Computed values

Compound & Symmetry & System & Method & Remark & Result \\
\hline
CaMg2P2 & P-3m1 & -2.4% uniaxial strain along [0001] & DFT-r2SCAN & - & energy relative to the unstrained cell 3.877 meV/atom; uniaxial stress, positive in tension -2.368 GPa \\
AlN & F-43m & +1.2% shear strain between [001] and [110] & PET-OMAD-S (machine-learned potential) & - & energy relative to the unstrained cell 0.755 meV/atom; shear stress 1.952 GPa \\
ZrKF$_5$ & No. 71 & -1.5% (001) biaxial strain & r²SCAN+SOC & - & energy relative to the unstrained cell 3.359 meV/atom; mean in-plane stress, positive in tension -1.861 GPa \\
Na2CaSnSTe3 & Cm & +3% biaxial strain in the (100) plane, other dimensions held & DFT-PBEsol & - & energy relative to the unstrained cell 7.262 meV/atom; mean in-plane stress, positive in tension 1.082 GPa \\
AlInN$_2$ & No. 122 & uniaxial [001] strain of -0.5% & AM05 & - & energy relative to the unstrained cell 0.137 meV/atom; uniaxial stress, positive in tension -0.594 GPa \\
InTaS$_2$ & No. 187 & uniaxial strain ∥ [0001]: +2.4%, transverse dimensions constant & WC & doubtful & energy relative to the unstrained cell 4.955 meV/atom \\
2H-AlAgO$_2$ & - & uniaxial [1$\bar{1}$00] strain of +1.5% & DFT-PBEsol & - & energy relative to the unstrained cell 1.881 meV/atom; uniaxial stress, positive in tension 3.913 GPa \\
MgBaOPo & No. 186 & +1% (0001) biaxial strain & DFT (LDA) & - & energy relative to the unstrained cell 1.624 meV/atom; mean in-plane stress, positive in tension 0.946 GPa \\
InGaZnO4 & R3m & -3% biaxial strain in the (0001) plane & DFT-r2SCAN & - & energy relative to the unstrained cell 21.67 meV/atom; mean in-plane stress, positive in tension -10.26 GPa \\
PuCl$_3$ & No. 176 & +4.5% biaxial strain parallel to (0001), zero out-of-plane strain & PET-OMat-S (machine-learned potential) & - & energy relative to the unstrained cell 17.60 meV/atom; mean in-plane stress, positive in tension 2.056 GPa \\
ScGaAl2N4 & P-42m & -3% uniaxial strain along [001] & WC & - & energy relative to the unstrained cell 3.925 meV/atom; uniaxial stress, positive in tension -3.187 GPa \\
TaP & I41md & -0.8% uniaxial strain along [110] & B1WC & - & energy relative to the unstrained cell 1.580 meV/atom; uniaxial stress, positive in tension -3.736 GPa \\
Sc2ZnGeO6 & R3 & +3.6% shear strain between [11-20] and [1-100] & SevenNet-l3i5 (machine-learned potential) & - & energy relative to the unstrained cell 3.741 meV/atom; shear stress 2.877 GPa \\
PtRuO$_4$ & No. 65 & +2.4% biaxial strain parallel to (001), zero out-of-plane strain & DFT-HSE06 & - & energy relative to the unstrained cell 21.59 meV/atom; mean in-plane stress, positive in tension 13.10 GPa \\
InPS$_3$Se & No. 1 & uniaxial [001] strain of -3% & DFT-r2SCAN & - & energy relative to the unstrained cell 2.913 meV/atom; uniaxial stress, positive in tension -1.180 GPa \\
D022 VPt3 & I4/mmm & +3% biaxial strain in the (100) plane, other dimensions held & MACE-MPA-0 (machine-learned potential) & - & energy relative to the unstrained cell 42.37 meV/atom; mean in-plane stress, positive in tension 13.72 GPa \\
Sr$_2$AsI & No. 166 & uniaxial [1$\bar{1}$00] strain of +3% & CHGNet 0.3.0+D3(BJ) (machine-learned potential) & - & energy relative to the unstrained cell 1.701 meV/atom; uniaxial stress, positive in tension 0.533 GPa \\
famatinite Cu$_3$SbS$_4$ & - & uniaxial strain ∥ [100]: +2%, transverse dimensions constant & DFT-HSE06 & - & energy relative to the unstrained cell 2.254 meV/atom; uniaxial stress, positive in tension 1.805 GPa \\
ZnMg$_2$N$_2$ & No. 139 & uniaxial [100] strain of -1% & DFT-PBEsol & - & energy relative to the unstrained cell 0.958 meV/atom; uniaxial stress, positive in tension -2.486 GPa \\
GaCo$_2$Y$_3$ & No. 123 & -2.25% biaxial strain parallel to (001), zero out-of-plane strain & DFT-HSE06 & doubtful & energy relative to the unstrained cell 11.07 meV/atom \\
AlGaAsSb & No. 156 & -2.4% (0001) biaxial strain & PET-OMat-S (machine-learned potential) & - & energy relative to the unstrained cell 12.84 meV/atom; mean in-plane stress, positive in tension -3.326 GPa \\
α-B & No. 166 & uniaxial [11$\bar{2}$0] strain of +2.25% & DFT-r2SCAN & - & energy relative to the unstrained cell 4.408 meV/atom; uniaxial stress, positive in tension 8.243 GPa \\
AgLuFr$_2$Br$_6$ & No. 225 & uniaxial [110] strain of -1.5% & r²SCAN+D3(BJ)-ATM & - & energy relative to the unstrained cell 0.729 meV/atom; uniaxial stress, positive in tension -0.457 GPa \\
IrLaH$_6$ & No. 166 & -2.4% (11$\bar{2}$0) biaxial strain & vdW-DF-cx & - & energy relative to the unstrained cell 5.407 meV/atom; mean in-plane stress, positive in tension -4.137 GPa \\
LuCo2Ge2 & I4/mmm & +1.5% uniaxial strain along [001] & MACE-MPA-0 (machine-learned potential) & - & energy relative to the unstrained cell 1.292 meV/atom; uniaxial stress, positive in tension 1.741 GPa \\
RuAl2 & Fddd & -1% biaxial strain in the (100) plane & DFT-PBEsol & - & energy relative to the unstrained cell 3.548 meV/atom; mean in-plane stress, positive in tension -4.225 GPa \\
Ta$_2$O$_5$ & No. 12 & +2% (100) biaxial strain & DFT-r2SCAN & - & energy relative to the unstrained cell 6.531 meV/atom; mean in-plane stress, positive in tension 2.951 GPa \\
AgCuCdSiTe4 & I-4 & +1% biaxial strain in the (110) plane & DFT-PBEsol & - & energy relative to the unstrained cell 1.506 meV/atom; mean in-plane stress, positive in tension 0.835 GPa \\
B$_2$Al$_4$P$_5$As & No. 156 & +1.5% biaxial strain parallel to (0001), zero out-of-plane strain & DFT-PBEsol & - & energy relative to the unstrained cell 5.150 meV/atom; mean in-plane stress, positive in tension 2.998 GPa \\
NbTaZr$_2$O$_8$F$_2$ & No. 3 & +2.25% (001) biaxial strain & DFT-r2SCAN & - & energy relative to the unstrained cell 12.74 meV/atom; mean in-plane stress, positive in tension 6.550 GPa \\
SnGe$_2$N$_4$ & No. 74 & +0.5% (010) biaxial strain & PET-OMat-S (machine-learned potential) & - & energy relative to the unstrained cell 0.733 meV/atom; mean in-plane stress, positive in tension 2.190 GPa \\
BiIn$_2$Ni$_4$Ti$_4$Sb & No. 82 & -1.5% (001) biaxial strain & r²SCAN+SOC & - & energy relative to the unstrained cell 6.393 meV/atom; mean in-plane stress, positive in tension -3.993 GPa \\